DFT results

crystal & space group & system & functional & remark & result & experiment \\
\hline
cubic VN & - & - & PBE0 & - & formation energy from the elements -1.34 eV atom⁻¹ & formation enthalpy -217.2 kJ/mol (298 K) \\
IrPtCu2 & R-3m & - & DFT (r2SCAN) & - & Curie temperature (Tc) 88 K; MFA critical temperature T$_{c}$ 128 K; paramagnetic Curie temperature θ$_{p}$ 128 K & - \\
Hg$_{2}$CN$_{2}$Cl$_{2}$ & No. 14 & - & DFT (r2SCAN) & - & V$_{zz}$(C) -4.22 ×10²¹ V/m²; C quadrupolar asymmetry parameter η$_{Q}$ 0.20 & - \\
Ni-Cu-Au compound Ni$_{2}$Cu$_{6}$Au & No. 166 & 197Au Mössbauer spectrum & DFT (r2SCAN) & - & Au quadrupole splitting -0.81 mm/s; V$_{zz}$(Au) -7.66 ×10²¹ V/m²; Au quadrupolar asymmetry parameter η$_{Q}$ 0.00 & - \\
Hg-Tl-Pb compound HgTl$_{2}$Pb$_{2}$ & No. 139 & - & DFT (r2SCAN) & - & V$_{zz}$(Hg) -2.18 ×10²¹ V/m²; Hg quadrupolar asymmetry parameter η$_{Q}$ 0.00; absolute value of eQV_zz/h at the mercury nucleus 20.4 MHz; frequency of the uppermost Hg NQR line 10.2 MHz & - \\
Sn (100) bonded to LaOBr (001) & - & - & r²SCAN+rVV10 & - & interfacial distance 3.45 angstrom & - \\
NaGaGe & P63/mmc & - & r²SCAN shifted to the HSE06 gap & - & direct-transition absorption coefficient α(589 nm) 44 per μm & - \\
LuBiO$_{4}$ (lutetium bismuth oxide) & No. 13 & holes & HSE06 with spin–orbit coupling & - & S at carrier concentration 1e+18 cm⁻³ and T = 300 K 678 uV/K; S at carrier concentration 1e+19 cm⁻³ and T = 300 K 480 uV/K; S at carrier concentration 1e+20 cm⁻³ and T = 300 K 287 uV/K; S at carrier concentration 1e+21 cm⁻³ and T = 300 K 124 uV/K & - \\
Ti-In compound Ti$_{4}$In$_{3}$ & No. 191 & - & r²SCAN with spin–orbit coupling & - & anisotropy constant K 0.022 MJ/m³; E$_{MAE}$ 0.0094 meV per magnetic atom & - \\
CuLa$_{3}$GeS$_{7}$ & No. 173 & - & r²SCAN with spin–orbit coupling & - & number density of carriers of each sign without doping at 900 K 1.2e+15 cm^-3 & - \\
K$_{6}$Br$_{5}$ (potassium bromide) & No. 12 & - & r²SCAN+rVV10 & - & formation energy from the elements -1.76 eV atom⁻¹ & - \\
BaZrN$_{2}$ (barium zirconium nitride) & No. 129 & - & r²SCAN with spin–orbit coupling & - & number density of carriers of each sign without doping at 600 K 8.7e+13 cm^-3 & - \\
ZnTi$_{4}$C$_{2}$S & No. 187 & - & DFT (r2SCAN) & - & universal anisotropy index A^U 0.30 & - \\
Ti-Pt-Ga compound TiPtGa & No. 194 & - & DFT (r2SCAN) & - & bandwidth of hyperbolic dispersion 0.00 eV & - \\
Ir-Pt-Bi compound IrPtBi$_{6}$ & No. 12 & - & r²SCAN+rVV10 & - & V$_{zz}$(Ir) -1.12 ×10²¹ V/m²; Ir quadrupolar asymmetry parameter η$_{Q}$ 0.94; absolute value of eQV_zz/h at the iridium nucleus 22.0 MHz; frequency of the uppermost Ir NQR line 12.5 MHz; V$_{zz}$(Pt) 0.91 ×10²¹ V/m²; Pt quadrupolar asymmetry parameter η$_{Q}$ 0.28 & - \\
Y$_{2}$FeSi$_{4}$ (yttrium iron silicide) & No. 38 & - & DFT (r2SCAN) & - & critical temperature for antiferromagnetic order 185 K; MFA critical temperature T$_{c}$ 304 K; paramagnetic Curie temperature θ$_{p}$ 70 K; magnon bandwidth W 161 meV; largest spin-wave velocity 39 km s⁻¹ & - \\
Ba4AsP & P4/mmm & - & r²SCAN+rVV10 & - & calculated bandgap energy 0.00 eV & - \\
Mo-Cr compound Mo$_{3}$Cr & No. 225 & - & DFT (r2SCAN) & - & mean spins by Hirshfeld partitioning (Cr) 1.17 μB & - \\
Hf$_{2}$Zr$_{3}$Sb$_{3}$ (hafnium zirconium antimonide) & No. 193 & - & DFT (r2SCAN) & - & spin stiffness D 554 meV Å²; exchange stiffness A 1.6 pJ/m & - \\
amorphous SiO2 & - & Zn on Si's site, mean over sites & hybrid DFT (HSE06) & this method failed its lab check; a learned potential made the glass; HSE06 spreads holes too much in silica & (0/-1) defect level above the top of the valence band 3.24 eV; (0/-1) defect level below the bottom of the conduction band 4.25 eV & - \\
Lu2Co7 & R-3m & - & DFT (r2SCAN) & - & magnetic moment 1.17 Bohr magnetons per atom & - \\
GaIr$_{2}$Ti$_{2}$Li$_{2}$Si & No. 115 & - & DFT (r2SCAN) & - & V$_{zz}$(Ir) 6.92 ×10²¹ V/m²; Ir quadrupolar asymmetry parameter η$_{Q}$ 0.46; absolute value of eQV_zz/h at the iridium nucleus 136 MHz; frequency of the uppermost Ir NQR line 70.6 MHz & - \\
Co-Ni-Pt compound CoNi$_{2}$Pt & No. 139 & - & DFT (r2SCAN) & - & V$_{zz}$(Pt) -1.60 ×10²¹ V/m²; Pt quadrupolar asymmetry parameter η$_{Q}$ 0.00 & - \\
W-Rh-Pt compound WRh$_{2}$Pt & No. 139 & - & DFT (r2SCAN) & - & V$_{zz}$(W) -0.34 ×10²¹ V/m²; W quadrupolar asymmetry parameter η$_{Q}$ 0.00; V$_{zz}$(Pt) -8.90 ×10²¹ V/m²; Pt quadrupolar asymmetry parameter η$_{Q}$ 0.00 & - \\
Mn3In2O8 & P-1 & - & r²SCAN+U & - & 3d-projected electron count per Mn site in the occupied bands 4.9; E$_{F}$-referenced center of mass of the occupied Mn 3d partial DOS -4.81 eV; 5s-projected electron count per In site in the occupied bands 0.5; E$_{F}$-referenced center of mass of the occupied In 5s partial DOS -6.74 eV; 5p-projected electron count per In site in the occupied bands 0.7; E$_{F}$-referenced center of mass of the occupied In 5p partial DOS -5.26 eV & - \\
amorphous BaO on GaP & - & - & r²SCAN with hybrid band edges & a learned potential made the glass; this method failed its lab check & electron injection barrier 0.433 eV & - \\
beta-Si$_{3}$N$_{4}$ & No. 176 & complex formed by C on the N site and O on the N site (C$_{N}$–O$_{N}$) & DFT (r2SCAN) & the host may rearrange around C_N–O_N(-2); C_N–O_N(-1) is lower with its parts further apart & metastable (-1/-2) defect level above the top of the valence band 3.64 eV & - \\
monoclinic GeP & - & S on the P site (S$_{P}$), site 4i at 0.04 0 0.33 & hybrid DFT (HSE06) & further charges may be stable & (+1/-1) defect level above the top of the valence band 0.81 eV; (+1/-1) defect level below the bottom of the conduction band 0.30 eV & - \\
TaCoP (tantalum cobalt phosphide) & No. 62 & - & r²SCAN with spin–orbit coupling & - & anisotropy constant K 0.80 MJ/m³; E$_{MAE}$ 0.19 meV per magnetic atom; magnetocrystalline anisotropy field μ₀H_A 8.7 T; magnetic hardness parameter 4.32; theoretical maximum energy product 11 kJ/m³ & - \\
CdCu$_{2}$GeTe$_{3}$S & No. 8 & - & r²SCAN+rVV10 & - & rms displacement of Ge along the a axis at 298 K 0.103 angstrom; rms displacement of Ge along the b axis at 298 K 0.102 angstrom; √⟨u_c²⟩ of Ge at 298 K 0.097 angstrom; rms displacement of Te along the a axis at 298 K 0.109 angstrom; rms displacement of Te along the b axis at 298 K 0.106 angstrom; √⟨u_c²⟩ of Te at 298 K 0.109 angstrom & - \\
Ba3O2 & I41md & - & r²SCAN+rVV10 & - & magnetic moment 0.00 Bohr magnetons per atom & - \\
RbC$_{4}$O$_{2}$N$_{2}$H$_{3}$S & No. 12 & at 300 K & DFT (r2SCAN) & - & κ$_{L}$ ∥ b (within one 100 nm grain) 1.6 W/m·K; intragrain lattice thermal conductivity along c for a grain size of 100 nm 0.68 W/m·K & - \\